Computed values

Formula, Case, Functional, Length of the new Si-Si bond in the product [Å]
chlorine-passivated silicon (111) surface, "reaction SiH4(g) + Cl* → SiH3* + HCl(g) (exchange with a surface group; the two bonds swap partners) at a surface Si atom, 1.15 nm² supercell", r²SCAN+rVV10, 2.37